First-principles data

According to PET-MAD-S 1.6 (machine-learned potential), Mg4CdO5 (space group I4/m) has a bulk modulus K of 153 GPa.
At the HSEsol+SOC level, rhombohedral La2Si2Te (space group R-3m) (lattice fixed to that of La2Ge2Te) shows a DOS near E_F (about ±0.2 eV) of 0.284 states/eV per atom.
At the GGA-PBEsol level, tetragonal Hg2Zn2SeTe3 (space group P-4m2) shows a lowest optical-branch frequency at the BZ center (negative for an imaginary mode) of 19.34 cm-1.
According to LDA, Y3As2Bi (space group P-3m1) (+0.8% biaxial strain in the (0001) plane) has a calculated E_g of 0.0 eV.
At the GGA-PBEsol level, tetragonal EuAgTeF (space group P4/nmm) (lattice fixed to that of EuAgSeF) shows a lowest optical-branch frequency at the BZ center (negative for an imaginary mode) of 67.14 cm-1.
According to rev-vdW-DF2+U, Ag2FeInO4 (space group C2/m) has a net spin moment of 0.0 μB per atom.
At the r²SCAN+rVV10 level, tetragonal YCoIn5 (space group P4/mmm) shows a cell volume per atom of 22 Å^3/atom.
According to r²SCAN, orthorhombic Ba2Au2Sn (space group Immm) has a cell volume per atom of 31 Å^3/atom.
According to GGA-PBEsol, Cs2Li3At5 (space group C2/m) (+3.6% biaxial strain in the (100) plane, other dimensions held) has a calculated E_g of 2.7 eV.
At the r²SCAN level, orthorhombic VNb2C2 (space group Immm) shows a DOS near E_F (about ±0.2 eV) of 0.442 states/eV per atom.
According to r²SCAN+rVV10, orthorhombic SnZnSeTe (space group Pmn21) has a cell volume per atom of 30 Å^3/atom.
At the r²SCAN level, zinc-blende ZnS (space group F-43m) (+1.5% shear strain between [110] and [001]) shows a strain energy of 0.657 meV/atom and a τ of 0.729 GPa.
According to BEEF-vdW, BeGaAlSe4 (space group I-4) has a cell volume per atom of 23 Å^3/atom.
At the BLYP level, orthorhombic KSnH (space group Ama2) shows an E_form of -0.3 eV per atom.
At the HSE03 level, Al6P5As (space group P3m1) (at 0.5 GPa) shows a calculated E_g of 1.8 eV.
According to GGA-PBEsol, GePb10C (space group P3m1) (remark: without LO-TO splitting) has a top zone-centre optical mode of 449 cm-1.